MgCu$_{2}$GeTe$_{2}$Se$_{2}$ [Fmm2, orthorhombic] was studied in evGW@r2SCAN, where its computed band gap equals 0.60 eV.
intermetallic Au$_{4}$Cu [I4/mmm, tetragonal] was studied in BEEF-vdW, where its computed band gap equals 0.00 eV.
Within SCAN, InAlBSb$_{3}$ [Pmn2$_{1}$, orthorhombic] (remark: doubtful: it includes the strain energy of another functional's geometry) is found to have an E$_{form}$ of 0.14 eV/atom.
antiperovskite AuCa3N (-2.4% [001] uniaxial strain) was studied in optB88-vdW, where its density of states N(E) averaged over approximately E$_{F}$ ± 0.2 eV equals 0.507 states/eV per atom, its strain energy per atom equals 4.887 meV/atom and its longitudinal stress in uniaxial tension (+) or compression (−) equals -2.943 GPa.
HfZr2Cu [P4/mmm] (+1.6% biaxial strain in the (001) plane, other dimensions held) was studied in sX-LDA, where its computed band gap equals 0.00 eV.
the cobalt nickel telluride CoNi$_{3}$Te$_{8}$ [R$\bar{3}$, rhombohedral] was studied in OFR2 (remark: doubtful: it includes the strain energy of another functional's geometry), where its E$_{form}$ equals -0.21 eV/atom.
Within r2SCAN, Zn$_{2}$HgSe$_{2}$Te [Cm, monoclinic] (+0.75% shear strain between [100] and [010]) is found to have a lowest Γ-point phonon frequency excluding acoustic modes (imaginary reported as negative) of 21.38 cm-1.
Within r2SCAN+D4, Cs$_{3}$SeO$_{4}$H [P$\bar{4}$3m, cubic] is found to have a static dielectric constant ε$_{0}$ of 6.4.
BaSrMg$_{2}$SiGe [Imm2, orthorhombic] was studied in SCAN (remark: doubtful: it includes the strain energy of another functional's geometry), where its E$_{form}$ equals -0.53 eV/atom.
Within DD-r2SCANH, Ba$_{2}$Y$_{2}$AgAuSe$_{2}$Te$_{4}$ [Amm2, orthorhombic] is found to have a computed band gap of 1.55 eV.
Within HSE06+BSE, GeSiN$_{2}$O [Cm, monoclinic] is found to have an E$_{b}$ (lowest direct exciton) of 0.523 eV, an E$_{opt}$ (first bright exciton) of 5.065 eV and a refractive index at λ = 589 nm from the Bethe–Salpeter equation of 1.996.
Ca5AsP7 [Cm] was studied in PBEsol, where its volume equals 22.1 A^3/atom.
Within PET-OMat-S (machine-learned potential), CsScSeTe [R3m, rhombohedral] is found to have an E$_{form}$ of -1.39 eV/atom.
Within HSE06, the tungsten tantalum titanium carbide WTaTiC$_{3}$ [P$\bar{6}$, hexagonal] is found to have a computed band gap of 0.00 eV.
intermetallic MnIn [P6/mmm, hexagonal] (-1% uniaxial strain along [11-20]) was studied in PBEsol+DMFT, where its computed band gap equals 0.00 eV.
Within HSE06, NaHClF [Pmn2$_{1}$, orthorhombic] is found to have a computed band gap of 6.34 eV.
Within MGGAC, Al$_{2}$S$_{2}$IBr [Cm, monoclinic] (remark: doubtful) is found to have a hole effective mass (harmonic mean over directions) of 0.802 m_e.
TaNbV4 [F-43m] was studied in r2SCAN+SOC, where its volume equals 15.0 A^3/atom.
the chromium aluminum gallium sulfide Cr$_{2}$AlGaS$_{6}$ [Cm, monoclinic] was studied in HSE06, where its max. atomic spin moment m$_{s}$ equals 2.977 μ_B.
Within PET-OMat-S (machine-learned potential), intermetallic V$_{3}$Ta$_{5}$ [P4/mmm, tetragonal] is found to have a K$_{0}$ of 176 GPa.
Ca4Po3Te [Pm-3m] was studied in r2SCAN+D3(BJ)-ATM, where its static dielectric constant ε$_{0}$ equals 12.1.
the niobium ruthenium aluminum carbide Nb$_{6}$RuAlC$_{4}$ [P$\bar{6}$m2, hexagonal] was studied in HSE06, where its computed band gap equals 0.00 eV.
intermetallic SrAg$_{5}$Ga [I$\bar{4}$m2, tetragonal] was studied in AM05, where its volume equals 19.3 A^3/atom.
the scandium indium nitride Sc$_{6}$InN$_{7}$ [I4/mmm, tetragonal] was studied in r2SCAN, where its computed band gap equals 0.50 eV.